1. Hf$_5$In$_3$ in P6$_3$/mcm, no. 193, $\mathrm{Ta_{Hf}}$ (8-fold site), 1 out of 20: MS0 (remark: doubtful: it includes the strain energy of another functional's geometry) ΔE$_{sub}$ 0.41 eV
2. Sc5SiS4 in I4/m, Ni substituting for Si, 1 in 4: MACE-MPA-0 (machine-learned potential) ΔE$_{sub}$ 1.07 eV
3. Sr2SnO2S2 in C2/m, Br substituting for S, 1 in 8: DFT (LDA) (remark: doubtful: it includes the strain energy of another functional's geometry) ΔE$_{sub}$ 0.50 eV
4. gamma-TiAl, $\mathrm{Cr_{Al}}$, 1 out of 16: DFT (PBEsol) ΔE$_{sub}$ 1.06 eV
5. Ti$_2$Ga in I4/mmm, no. 139, $\mathrm{W_{Ti}}$, 1 out of 18: r2SCAN+SOC (remark: doubtful: it includes the strain energy of another functional's geometry) ΔE$_{sub}$ 0.90 eV
6. Ti$_5$RuAlC$_3$ in R3m, no. 160, $\mathrm{Si_{C}}$ (site 3 of 3), 1 out of 12: PET-OMat-S (machine-learned potential) ΔE$_{sub}$ 3.40 eV
7. lautite (CuAsS) in Pnma, Pb substituting for As, 1 in 16: r2SCAN+SOC (remark: doubtful: it includes the strain energy of another functional's geometry) ΔE$_{sub}$ 0.18 eV
8. Ti$_3$VC$_2$ in P6$_3$/mmc, no. 194, $\mathrm{Mn_{V}}$, 1 out of 8: SevenNet-0 (machine-learned potential) ΔE$_{sub}$ -0.36 eV
9. Zr3NbC2N2 in P-6m2, Sb substituting for Nb, 1 in 4: DFT (r2SCAN) ΔE$_{sub}$ 6.96 eV
10. tetragonal perovskite SrHfO$_3$, $\mathrm{H_{O}}$ (6-fold site), 1 out of 18: DFT (r2SCAN) ΔE$_{sub}$ 6.76 eV
11. InGaP$_2$ in P1, no. 1, $\mathrm{Zn_{Ga}}$ (site 2 of 2), 1 out of 8: hybrid DFT (HSE06) (remark: doubtful: it includes the strain energy of another functional's geometry) ΔE$_{sub}$ 1.34 eV
12. Pb$_2$SnSe$_2$Te in P3m1, no. 156, $\mathrm{Sb_{Sn}}$, 1 out of 4: DFT (LDA) (remark: doubtful: it includes the strain energy of another functional's geometry) ΔE$_{sub}$ 0.93 eV